Computed values

Crystal & Space group & Method & Result & lab value \\
\hline
LiSrCeS3 & Pnma, No. 62 & HSE06 & computed smallest direct gap 2.72 eV & - \\
CsYSiS4 & P21, No. 4 & HSE06 & computed smallest direct gap 3.94 eV; computed SOC-corrected band gap 3.90 eV & CsYSiS4 (orthorhombic): band gap 3.8 eV \\
C4H10N16O8 & P-1, No. 2 & HSE06 & computed smallest direct gap 3.22 eV; computed SOC-corrected band gap 3.22 eV & - \\
Ba2CeCdS5 & Cmc21, No. 36 & HSE06 & computed smallest direct gap 2.19 eV; computed SOC-corrected band gap 1.81 eV; computed SOC-corrected minimum direct gap 2.03 eV & - \\
Rb2NpSi3O9 & P63/m, No. 176 & HSE06 & computed smallest direct gap 4.00 eV & - \\
Rb2Ge2S5 & C2/c, No. 15 & HSE06 & computed smallest direct gap 3.58 eV; computed SOC-corrected band gap 3.58 eV & - \\
KHS3 & P21, No. 4 & HSE06 & computed smallest direct gap 2.95 eV; computed SOC-corrected band gap 2.84 eV & - \\
Cs2SbHCl6 & Cm, No. 8 & HSE06 & computed smallest direct gap 4.23 eV; computed SOC-corrected band gap 3.84 eV; computed SOC-corrected minimum direct gap 4.15 eV & - \\
Sb2OSe2 & C2/m, No. 12 & GW (G0W0 from r2SCAN) & computed smallest direct gap 1.70 eV; Z_VBM 0.76; QP weight at the CBM 0.78; computed SOC-corrected band gap 1.54 eV; computed SOC-corrected minimum direct gap 1.64 eV & - \\
Rb5AgBi2 & R-3m, No. 166 & HSE06 & computed smallest direct gap 0.98 eV; computed SOC-corrected band gap 0.35 eV; computed SOC-corrected minimum direct gap 0.55 eV & - \\
Na3B3O5(OH)2 & Pnma, No. 62 & HSE06 & computed smallest direct gap 6.46 eV; computed SOC-corrected band gap 6.41 eV & - \\
Ni(NO3)2·6H2O & P-1, No. 2 & HSE06 & computed smallest direct gap 5.09 eV & - \\
K2SeS2O6 & P21/c, No. 14 & r2SCAN & computed smallest direct gap 3.51 eV & - \\
NaYZrS4 & P2/m, No. 10 & HSE06 & computed smallest direct gap 2.00 eV; computed SOC-corrected band gap 1.98 eV & - \\
C15H18O3S2 & Cc, No. 9 & HSE06 & computed smallest direct gap 3.47 eV; computed SOC-corrected band gap 3.47 eV & - \\
skutterudite IrP3 & Im-3, No. 204 & HSE06 & computed smallest direct gap 1.08 eV; computed SOC-corrected band gap 0.79 eV; computed SOC-corrected minimum direct gap 1.14 eV & - \\